Calculated properties

1. monoclinic ZrO2 in P21/c, Te on O's site, charge +1, spin 1/2, on the O site with 3 Zr at a mean 2.09 Å, about C1 symmetry, nucleus: Te with 2 O at 2.40 to 2.64 Å and 4 Zr at 2.60 to 2.96 Å, part of the defect and with the most spin: DD-PBE0 on HSE06 geometries (remark: this charge is never the stable one; the isotropic part lacks core polarization) isotropic ¹²⁵Te hyperfine coupling a -159 MHz, axial ¹²⁵Te hyperfine coupling b (A∥ = a + 2b) -690 MHz
2. zinc-blende GaP in F-43m, Te on P's site next to interstitial H, charge +1, spin 1/2, about Cs symmetry, nucleus: Te with 4 Ga at 2.62 to 2.66 Å and 1 H at 2.64 Å, part of the defect, 5.98 Å from the atom with the most spin: r²SCAN on HSE06 geometries (remark: this charge is never the stable one; the isotropic part lacks core polarization; in a test radical the isotropic part was over 25% off the all-electron value) isotropic ¹²⁵Te hyperfine coupling a -3.85 MHz, axial ¹²⁵Te hyperfine coupling b (A∥ = a + 2b) -6.50 MHz